Calculated properties

At the r2SCAN+rVV10 level, a shorted capacitor of tetragonal (P42/nmc) ZrO2 (100) between Ni(001) electrodes (8 cation planes thick, clamped to the polar phase's lattice, pseudocubic indices, fourfold axis in the plane along the polar phase's long axis, fcc Ni strained to fit the film, abrupt single-domain model, at the narrower of its two interfaces) (remark: not checked against measurements) shows a surface density of contacts between the film's O and the electrode's Ni of 15.0 per nm², a min. contact length (film O to electrode Ni) of 1.93 Å, an average O(film)–Ni(electrode) bond length of 1.98 Å, a surface density of contacts between the film's Zr and the electrode's Ni of 28.1 per nm², a min. contact length (film Zr to electrode Ni) of 2.72 Å and an average Zr(film)–Ni(electrode) bond length of 3.17 Å.
According to r2SCAN+rVV10, a short-circuited Ni(001)/PbZr₀.₅Ti₀.₅O₃(001)/Ni(001) capacitor with a tetragonal P4mm film (16 cation planes thick, ending in (Zr,Ti)O2 below and PbO above, ordered alloy, fcc Ni strained to fit the film, single domain, polarized away from the top interface, at the interface that the polarization points away from) (remark: not checked against measurements; an interface reacted) has a surface density of contacts between the film's O and the electrode's Ni of 15.7 per nm², a min. contact length (film O to electrode Ni) of 1.91 Å, an average O(film)–Ni(electrode) bond length of 2.00 Å, a surface density of contacts between the film's Pb and the electrode's Ni of 12.6 per nm², a min. contact length (film Pb to electrode Ni) of 2.75 Å and an average Pb(film)–Ni(electrode) bond length of 2.77 Å.